a photovoltaic cell's simulation (drift-diffusion, with G0W0's gap and AMSET on r2SCAN's bands) run on RhSCl (space group P63mc), light: 405, lifetime: 1, gap: G0W0, bands: semilocal finished: cell efficiency under the laser at 405 nm = 49.0 %, open-circuit voltage under the laser at 405 nm = 1.70 V, short-circuit current per watt under the laser at 405 nm = 327 mA/W, fill factor under the laser at 405 nm = 88 %
a photovoltaic cell's simulation (drift-diffusion, with HSE06's gap and AMSET on r2SCAN's bands) run on tetragonal Ag2BaSe2 (space group I4_1/amd, #141), light: 405, lifetime: 1, gap: HSE06, bands: semilocal finished: cell efficiency under the laser at 405 nm = 48.9 %, open-circuit voltage under the laser at 405 nm = 2.22 V, short-circuit current per watt under the laser at 405 nm = 297 mA/W, fill factor under the laser at 405 nm = 74 %
a photovoltaic cell's simulation (drift-diffusion, with HSE06's gap and AMSET on r2SCAN's bands) run on rhombohedral ordered ZnTe0.5Se0.5 (space group R3m, #160) finished: cell efficiency under the laser at 405 nm = 24.0 %, fill factor under the laser at 405 nm = 82 %, short-circuit current per watt under the laser at 405 nm = 324 mA/W, open-circuit voltage under the laser at 405 nm = 0.91 V
a photovoltaic cell's simulation (drift-diffusion, with HSE06's gap and AMSET on r2SCAN's bands) run on orthorhombic ordered Cd0.5Zn0.5S (space group Pmn2_1, #31) finished: cell efficiency under the laser at 405 nm = 59.0 %, fill factor under the laser at 405 nm = 88 %, short-circuit current per watt under the laser at 405 nm = 323 mA/W, open-circuit voltage under the laser at 405 nm = 2.06 V
a photovoltaic cell's simulation (drift-diffusion, with HSE06's gap and AMSET on r2SCAN's bands) run on orthorhombic AlCuSeS (space group Pna2_1, #33), light: 405, lifetime: 1, gap: HSE06, bands: semilocal finished: cell efficiency under the laser at 405 nm = 61.3 %, open-circuit voltage under the laser at 405 nm = 2.31 V, short-circuit current per watt under the laser at 405 nm = 307 mA/W, fill factor under the laser at 405 nm = 86 %
a photovoltaic cell's simulation (drift-diffusion, with HSE06's gap and AMSET on r2SCAN's bands) run on rhombohedral ordered GaSe0.5S0.5 (space group R3m, #160), light: 405, lifetime: 1, gap: HSE06, bands: semilocal finished: cell efficiency under the laser at 405 nm = 41.9 %, open-circuit voltage under the laser at 405 nm = 1.61 V, short-circuit current per watt under the laser at 405 nm = 312 mA/W, fill factor under the laser at 405 nm = 84 %